Simulation summary

Task: estimate the DFT (r2SCAN) result for interstitial N near the interface of amorphous Al2O3 on amorphous InGa3Zn2O8 (0.7 Å into the amorphous InGa3Zn2O8 from interface 2, bonded to 1 In + 2 O at charge +3, bonded to 1 Ga + 1 O + 2 Zn at charge -1) (remark: one site in one model; shallow levels aren't counted; includes a wider rearrangement of the stack; a more oxidized form may be more stable).
Answer: lowest-formation-energy charge state with the Fermi level at the valence band edge of amorphous InGa3Zn2O8 3 e and equilibrium defect charge in the n-type limit, EF = EC of amorphous InGa3Zn2O8 0.00 e

Q: What does DFT (r2SCAN) give for interstitial O near the interface of amorphous HfO2 on amorphous InGa3Zn2O8 (1.1 Å into the amorphous InGa3Zn2O8 from interface 1, bonded to 1 Hf + 1 O at charge +2, bonded to 1 Ga + 1 Hf + 1 In at charge -2) (remark: one site in one model; shallow levels aren't counted; includes a wider rearrangement of the stack)?
A: The lowest-formation-energy charge state with the Fermi level at the valence band edge of amorphous InGa3Zn2O8 is 1 e and the equilibrium defect charge in the n-type limit, EF = EC of amorphous InGa3Zn2O8 is -2 e.